amorphous InGaZnO4 (cooled at 270 K/ps), O atom (bonded to 1 In and 2 Ga; 3.18 Å from the defect) at an O vacancy (charge +2; the missing O was bonded to 1 In, 1 Ga and 2 Zn; nearest metals Ga at 2.2 Å, In at 2.4 Å, Zn at 2.7 Å, Zn at 2.9 Å and Ga at 3.3 Å) by HSE06 on r2SCAN geometries (remark: such values missed their lab check; a learned potential made the glass) -> electric quadrupole coupling constant C_Q of the O-17 nucleus 5.47 MHz
amorphous ternary oxide containing gallium and zinc in a mole ratio of 1 to 5, O atom (bonded to 3 Zn; 2.60 Å from the defect) at interstitial H (charge -1; as H on metal; nearest metals Zn at 1.6 Å, Zn at 1.8 Å, Zn at 2.6 Å, Ga at 2.9 Å and Zn at 3.2 Å) by HSE06 on r2SCAN geometries (remark: such values missed their lab check; a learned potential made the glass; usually not the lowest form at this charge) -> electric quadrupole coupling constant C_Q of the O-17 nucleus 4.44 MHz